Simulation summary

According to DFT-PBEsol, ordered PbS0.5Se0.5 in P4/mmm, #123 (uniaxially strained by +2% along [001]) has an energy difference ΔE with respect to the unstrained lattice of 4.221 meV atom⁻¹ and a uniaxial stress σ (positive in tension) of 2.447 GPa. At the PET-OMat-S (machine-learned potential) level, MnNi3Al2 in P4/mmm (-1.5% uniaxial strain along [100]) shows an energy difference ΔE with respect to the unstrained lattice of 0.290 meV atom⁻¹ and a uniaxial stress σ (positive in tension) of -0.590 GPa. At the Tersoff (force field) level, ordered Ge0.75Si0.25 in P3m1, #156 (shear strain of +2.25% between the [0001] and [11-20] directions) shows an energy difference ΔE with respect to the unstrained lattice of 1.822 meV atom⁻¹ and a shearing stress of 1.183 GPa. According to DFT-PBEsol, CuPtAsS2 in Cmc2_1, #36 (uniaxially strained by +2.4% along [010]) has an energy difference ΔE with respect to the unstrained lattice of 3.741 meV atom⁻¹ and a uniaxial stress σ (positive in tension) of 2.880 GPa. At the rSCAN level, rutile TiO2 in P42/mnm (+1% uniaxial strain along [001]) shows an energy difference ΔE with respect to the unstrained lattice of 1.211 meV atom⁻¹ and a uniaxial stress σ (positive in tension) of 3.936 GPa. At the PET-OMAD-S (machine-learned potential) level, TaNb2P3 (tantalum niobium phosphide) in Fdd2, #43 ((001) plane strained biaxially by +1.5%) shows an energy difference ΔE with respect to the unstrained lattice of 7.243 meV atom⁻¹ and an average in-plane normal stress (+ tensile, − compressive) of 4.995 GPa. According to EAM (force field), TaAg3 intermetallic in Pm-3m, #221 (uniaxially strained by -1.5% along [111]) has an energy difference ΔE with respect to the unstrained lattice of 2.053 meV atom⁻¹ and a uniaxial stress σ (positive in tension) of -2.601 GPa. At the PET-OMat-S (machine-learned potential) level, Ba2CaIrO6 (barium calcium iridium oxide) in Fm-3m, #225 (ε = +2.4% along [001], all other strain components zero) (remark: not the ground state) shows an energy difference ΔE with respect to the unstrained lattice of 5.215 meV atom⁻¹ and a uniaxial stress σ (positive in tension) of 4.380 GPa. At the PET-OMAD-S (machine-learned potential) level, ordered Sn0.1Si0.4Ge0.5 in Imm2, #44 ((001) plane strained biaxially by -1%) shows an energy difference ΔE with respect to the unstrained lattice of 1.513 meV atom⁻¹ and an average in-plane normal stress (+ tensile, − compressive) of -1.101 GPa. At the GFN1-xTB (tight binding) level, InGa3N4 in Cm (+1% biaxial strain in the (100) plane, other dimensions held) shows an energy difference ΔE with respect to the unstrained lattice of 1.880 meV atom⁻¹ and an average in-plane normal stress (+ tensile, − compressive) of 2.094 GPa. According to r²SCAN+rVV10, boron nitride in Fmm2, #42 ((010) plane strained biaxially by +1.5%) has an energy difference ΔE with respect to the unstrained lattice of 13.30 meV atom⁻¹ and an average in-plane normal stress (+ tensile, − compressive) of 15.72 GPa. At the CHGNet 0.3.0 (machine-learned potential) level, B20 nickel monosilicide ((001) in-plane biaxial strain of +2.4%, no out-of-plane cell relaxation) shows an energy difference ΔE with respect to the unstrained lattice of 14.14 meV atom⁻¹ and an average in-plane normal stress (+ tensile, − compressive) of 7.149 GPa. According to rigid-ion Morse (force field), Ba2SrTi3O9 in P3m1 (-1.5% biaxial strain in the (001) plane) (remark: doubtful) has an energy difference ΔE with respect to the unstrained lattice of 7.068 meV atom⁻¹ and an average in-plane normal stress (+ tensile, − compressive) of -6.101 GPa. According to MACE-MPA-0 (machine-learned potential), ReNbGe2Si2 in Cm, #8 ((001) plane strained biaxially by +1%) has an energy difference ΔE with respect to the unstrained lattice of 2.847 meV atom⁻¹ and an average in-plane normal stress (+ tensile, − compressive) of 3.064 GPa. At the SevenNet-l3i5 (machine-learned potential) level, Ag3Sb in Pmm2 (+3% shear strain between [001] and [010]) shows an energy difference ΔE with respect to the unstrained lattice of 0.826 meV atom⁻¹ and a shearing stress of 0.431 GPa. According to PET-OMat-S (machine-learned potential), WMoN2 in P-3m1 (+2.4% biaxial strain in the (0001) plane) has an energy difference ΔE with respect to the unstrained lattice of 22.57 meV atom⁻¹ and an average in-plane normal stress (+ tensile, − compressive) of 14.00 GPa. According to rSCAN, LaAlH6 in R-3m (-0.5% biaxial strain in the (0001) plane) has an energy difference ΔE with respect to the unstrained lattice of 0.563 meV atom⁻¹ and an average in-plane normal stress (+ tensile, − compressive) of -0.870 GPa. According to PW91, ordered In0.5Al0.5P0.5As0.5 in Pmm2, #25 ((001) plane strained biaxially by -0.75%) has an energy difference ΔE with respect to the unstrained lattice of 0.948 meV atom⁻¹ and an average in-plane normal stress (+ tensile, − compressive) of -0.743 GPa. At the DFT-PBE level, Ga2InPAs2 in P3m1, #156 (uniaxially strained by -1.2% along [1-100]) shows an energy difference ΔE with respect to the unstrained lattice of 0.909 meV atom⁻¹ and a uniaxial stress σ (positive in tension) of -1.039 GPa. At the PET-OMat-S (machine-learned potential) level, Sr2TiRuO6 (strontium titanium ruthenium oxide) in P4/mmm, #123 ((001) plane strained biaxially by +1.6%) shows an energy difference ΔE with respect to the unstrained lattice of 6.061 meV atom⁻¹ and an average in-plane normal stress (+ tensile, − compressive) of 4.771 GPa. At the PET-MAD-S 1.6+D3(BJ) (machine-learned potential) level, KLiAu2S2 in Amm2 (+0.8% biaxial strain in the (001) plane) shows an energy difference ΔE with respect to the unstrained lattice of 0.376 meV atom⁻¹ and an average in-plane normal stress (+ tensile, − compressive) of 0.309 GPa. According to PBEsol+U, MgCuO2 (magnesium copper oxide) in P-6m2, #187 ((0001) in-plane biaxial strain of +2%, no out-of-plane cell relaxation) (remark: doubtful) has an energy difference ΔE with respect to the unstrained lattice of 7.532 meV atom⁻¹. At the DFT-PBE level, Zn4SbB3O10 in Cm (+3% uniaxial strain along [100]) shows an energy difference ΔE with respect to the unstrained lattice of 4.220 meV atom⁻¹ and a uniaxial stress σ (positive in tension) of 3.931 GPa. According to DFT-PBE, AlIn2Ga3As6 (aluminum indium gallium arsenide) in Cm, #8 (shear strain of +1.2% between the [001] and [010] directions) has an energy difference ΔE with respect to the unstrained lattice of 0.385 meV atom⁻¹ and a shearing stress of 0.425 GPa. At the DFT-PBEsol level, Ge3Si11 in Imm2, #44 (ε = +3% along [100], all other strain components zero) shows an energy difference ΔE with respect to the unstrained lattice of 9.599 meV atom⁻¹ and a uniaxial stress σ (positive in tension) of 4.916 GPa. According to DFT-PBE, ordered Ga0.5Al0.5P in R3m, #160 ((0001) plane strained biaxially by +1.2%) has an energy difference ΔE with respect to the unstrained lattice of 3.434 meV atom⁻¹ and an average in-plane normal stress (+ tensile, − compressive) of 2.123 GPa. According to Tersoff (force field), ordered Si0.5Ge0.5 in R-3m, #166 (uniaxially strained by -1% along [11-20]) has an energy difference ΔE with respect to the unstrained lattice of 0.971 meV atom⁻¹ and a uniaxial stress σ (positive in tension) of -1.449 GPa. At the PET-OMAD-S (machine-learned potential) level, Sr2Hf2Pb2Bi intermetallic in Cc, #9 (shear strain of +4.5% between the [001] and [010] directions) shows an energy difference ΔE with respect to the unstrained lattice of 2.527 meV atom⁻¹ and a shearing stress of 0.622 GPa. According to rigid-ion Morse (force field), SnGeSi4O12 in C2, #5 ((001) plane strained biaxially by +1%) has an energy difference ΔE with respect to the unstrained lattice of 0.684 meV atom⁻¹ and an average in-plane normal stress (+ tensile, − compressive) of 0.749 GPa. At the DFT (LDA) level, CuHFCl in R3m (+2% biaxial strain in the (0001) plane, other dimensions held) shows an energy difference ΔE with respect to the unstrained lattice of 4.100 meV atom⁻¹ and an average in-plane normal stress (+ tensile, − compressive) of 2.082 GPa. According to SevenNet-l3i5 (machine-learned potential), ZrVN2 in P-3m1 (-1.5% biaxial strain in the (0001) plane) has an energy difference ΔE with respect to the unstrained lattice of 6.654 meV atom⁻¹ and an average in-plane normal stress (+ tensile, − compressive) of -6.761 GPa. At the MACE-MPA-0 (machine-learned potential) level, GeSi3C3Sn in P3m1 (-0.5% uniaxial strain along [1-100]) (remark: doubtful: it relaxed to a cell whose proportions differ from the given one's by over 8%) shows an energy difference ΔE with respect to the unstrained lattice of 0.140 meV atom⁻¹ and a uniaxial stress σ (positive in tension) of -0.632 GPa.